Simulation summary

With rev-vdW-DF2, we obtain for a neutral Os vacancy defect in β-pyrochlore CsOs<sub>2</sub>O<sub>6</sub> (simulation box of 36 atoms) (remark: doubtful: the average over energy may be far from the value at the Fermi level itself, and can even change the other way) a density of states within about 0.4 eV of the Fermi energy of 0.476 states/eV per atom.